crystal, system, theory, remark, result
splitting of surface-bound MoO(N(CH3)2) into surface-bound MoO and N(CH3)2 fragments on the (111) face of molybdenum, -, r²SCAN+rVV10//rev-vdW-DF2, the same calculation in rev-vdW-DF2 missed its lab check, transition-state energy relative to the adsorbed reactant 0.75 eV
reaction Ru(Me-amd)(CO)* → Ru(Me-amd)* + CO* on Ru(10-15), "Me-amd: N,N'-dimethylacetamidinate", optB88-vdW//rev-vdW-DF2, the same calculation in rev-vdW-DF2 missed its lab check, transition-state energy relative to the adsorbed reactant 0.10 eV
scission of surface-bound COOH into surface-bound CO and OH on Ir(111), -, r²SCAN+rVV10//rev-vdW-DF2, the same calculation in rev-vdW-DF2 missed its lab check, transition-state energy relative to the adsorbed reactant 0.50 eV
CH2COH* dissociation to CHCOH* + H* at the (111) surface of rhodium, -, r²SCAN+rVV10//rev-vdW-DF2, the same calculation in rev-vdW-DF2 missed its lab check; the slab's lower magnetic state isn't used, transition-state energy relative to the adsorbed reactant 0.18 eV
reaction CH3NH2* → CH2NH2* + H* on Si-terminated ZrSi2(021) (axes c < a < b), -, RPBE//rev-vdW-DF2, -, transition-state energy relative to the adsorbed reactant 1.42 eV; energy of the activated complex relative to the reactant in the gas phase 0.96 eV
surface reaction SiHF(ads) → SiH(ads) + F(ads) on C49-TiSi2(021) with Si termination (lattice parameters a < c < b), -, RPBE//rev-vdW-DF2, -, transition-state energy relative to the adsorbed reactant 0.66 eV
the reaction AlH2Br* → AlHBr* + H* on Al/Sc-terminated Al3Sc(111), -, optB88-vdW//rev-vdW-DF2, the same calculation in rev-vdW-DF2 missed its lab check, transition-state energy relative to the adsorbed reactant 0.04 eV; energy of the activated complex relative to the reactant in the gas phase -1.71 eV
the reaction Ti(CH3CH(CH3)O)4* → Ti(CH3CH(CH3)O)3(CH3C(CH3)O)* + H* on Al-terminated Al3Ti(110) precovered with 5.9 CH3 per nm², 1.87 nm² cell, optB88-vdW//rev-vdW-DF2, "the same calculation in rev-vdW-DF2 missed its lab check on clean surfaces' barriers; an adsorbed state may be short-lived; the barrier may be too low, as DFT didn't follow the whole path", transition-state energy relative to the adsorbed reactant 1.85 eV
dissociation of adsorbed NiHCl into adsorbed NiCl and H on the Al/Ni-terminated NiAl(110) surface, -, RPBE//rev-vdW-DF2, -, transition-state energy relative to the adsorbed reactant 0.31 eV
"cleavage of hydrogen from surface-bound CHNH2, with CNH2 and H both staying adsorbed, on tetragonal WSi2(112) terminated by silicon", -, RPBE//rev-vdW-DF2, the surface itself rearranges, transition-state energy relative to the adsorbed reactant 0.99 eV
the reaction CH2C* → CHC* + H* on Ru/Si-terminated CsCl-type RuSi(110), -, RPBE//rev-vdW-DF2, -, transition-state energy relative to the adsorbed reactant 1.51 eV
CH3N(CH3)CH2C(CH3)(O)O* dissociation to CH3N(CH3)CH2C(CH3)O* + O* at the (111) surface of copper, -, rev-vdW-DF2, this method missed its lab check; the top lies below the separated reactants or products, transition-state energy relative to the adsorbed reactant 0.31 eV
surface decomposition of CHNH* to CNH* + H* on the Si termination of NbSi2(10-12), -, RPBE//rev-vdW-DF2, -, transition-state energy relative to the adsorbed reactant 1.13 eV
surface reaction AlH(ads) → Al(ads) + H(ads) on Al/Ir-terminated IrAl(110), -, optB88-vdW//rev-vdW-DF2, "the same calculation in rev-vdW-DF2 missed its lab check; an earlier saddle may be higher; only an estimate, as no saddle converged", transition-state energy relative to the adsorbed reactant 0.44 eV
the reaction CCCC* → 2 C2* on Si-terminated tetragonal MoSi2(112), -, RPBE//rev-vdW-DF2, "the saddle has no imaginary mode on a rigid slab; the surface itself rearranges; the barrier may be too low, as DFT didn't follow the whole path", transition-state energy relative to the adsorbed reactant 1.84 eV
CHCHCH2O* dissociation to CCHCH2O* + H* at the (0001) surface of cobalt, -, RPBE//rev-vdW-DF2, -, transition-state energy relative to the adsorbed reactant 0.35 eV
the reaction TaCp(CO)2* → Ta(CO)2* + (Cp)* on Si-terminated TaSi2(10-12), -, rev-vdW-DF2, this method missed its lab check; the surface itself rearranges; DFT didn't follow the whole path, transition-state energy relative to the adsorbed reactant 2.31 eV
dissociation of adsorbed Ti(NH3)Br into adsorbed Ti(NH2)Br and H on the N/Ti-terminated TiN(100) surface, -, optB88-vdW//rev-vdW-DF2, the same calculation in rev-vdW-DF2 missed its lab check, transition-state energy relative to the adsorbed reactant 0.45 eV
the reaction Al(CH3)F* → Al(CH3)* + F* on Al-terminated γ-TiAl(110), -, RPBE//rev-vdW-DF2, -, transition-state energy relative to the adsorbed reactant 0.34 eV
transfer of one N(CH3)2 group from adsorbed Ta(N(CH3)2)5 to the Al-terminated Al3Ta(110) surface to leave adsorbed Ta(N(CH3)2)4, -, RPBE//rev-vdW-DF2, "the reactant is unbound in this method, so this means little", transition-state energy relative to the adsorbed reactant 1.63 eV
surface decomposition of SiH3F* to SiH3* + F* on the Si termination of CoSi2(111), -, r²SCAN+rVV10//rev-vdW-DF2, the same calculation in rev-vdW-DF2 missed its lab check, transition-state energy relative to the adsorbed reactant 0.81 eV; energy of the activated complex relative to the reactant in the gas phase 0.55 eV
surface decomposition of MoF4* to MoF3* + F* on the Si termination of Mo3Si(110), -, r²SCAN+rVV10//rev-vdW-DF2, the same calculation in rev-vdW-DF2 missed its lab check; a bond is so stretched that an adsorbate may be little more than its pieces, transition-state energy relative to the adsorbed reactant 0.14 eV
scission of CH3* into CH2* and H* on the (100) face of the δ phase of Ni2Si terminated by Ni (axes b < a < c), -, rev-vdW-DF2, this method missed its lab check; the saddle has no imaginary mode on a rigid slab, transition-state energy relative to the adsorbed reactant 0.73 eV
reaction BC* → B* + C* on Al/Co-terminated CoAl(110), -, optB88-vdW//rev-vdW-DF2, the same calculation in rev-vdW-DF2 missed its lab check; the saddle has no imaginary mode on a rigid slab, transition-state energy relative to the adsorbed reactant 0.83 eV